DFT (PBEsol) gives the band of the O-H stretch of OH bonded to Si (one mode per cell) at the reacting site after the step O-H* + SiMe3(OMe) → O-SiMe2(OMe)* + CH4 on (101)-oriented alpha-cristobalite SiO2 with 4.9 Q3 Si-OH surface sites per nm² (1.6 nm² surface cell) (remark: such values missed their lab check in r2SCAN+rVV10; the product may have lower forms) a band position (harmonic approximation) of 3622 cm^-1.